Computed values

| crystal | symmetry | case | functional | remark | result |
|---|---|---|---|---|---|
| Al2WO6 | P6/mcc | - | r2SCAN0 | - | electronic permittivity 2.62; lowest optical vibration at Γ 16 cm⁻¹; highest vibration at Γ, with the longitudinal shift 1006 cm⁻¹ |
| triclinic Ag3HgVO4 (silver mercury vanadium oxide) | P1 | carriers: electrons | HSE06 with spin-orbit coupling where it matters, over all directions | - | mean electron mass 0.57 electron masses |
| (0001) hexagonal Mo2K3O7Br surface | P6_3/mmc | - | r2SCAN+rVV10 | - | surface energy 0.1 J/m² |
| rhombohedral Ca2ScNbO6 (calcium scandium niobium oxide) | R3 | - | r2SCAN | without LO-TO splitting | top optical phonon 800 cm⁻¹ |
| monoclinic LuS2 (lutetium sulfide) | P2_1/c | - | r2SCAN | - | net moment 0.0 μB per atom |
| tetragonal Ga2AgAsS2 | I-4m2 | bands: hse06, direction: fastest, kelvin: 300, field: 100, length: 50 | ensemble Monte Carlo (on r2SCAN's valleys corrected by HSE06) | - | mean velocity of electrons over their first 50 nm at 100 kV/cm 3.21 10⁷ cm/s; electron mobility along the field by Monte Carlo 1200 cm²/(V s) |
| cubic V3W intermetallic | Pm-3n | (310) facet | r2SCAN | - | work function 4.2 eV |
| CsNiO2 | Pbca | - | r2SCAN+U | - | largest atomic moment 1.79 μB; magnetisation 0.00 T; lead of parallel spins over the best other order -277 meV per magnetic atom |